Within transition-state theory on r2SCAN+rVV10 (no better than guessing on published processes), the initial uptake of tris(tert-butoxy)(hydroxy)silane with no inhibitor on bare W(110) surface versus an amorphous Si₃N₄ surface with 4.3 NH₂ per nm² and 4.3 NH per nm² (partial pressure of the precursor: 10 Pa) (remark: this method missed its lab check on sticking probabilities; first steps on ideal surfaces, not a film's selectivity; one patch of a glass that a learned potential made; the slab has a lower form; this approach missed its lab check on selectivity; uptake on Si3N4 may be too low) is found to have a log10 of the uptake rate on W(110) over that on Si3N4 (250 °C) of 3.5.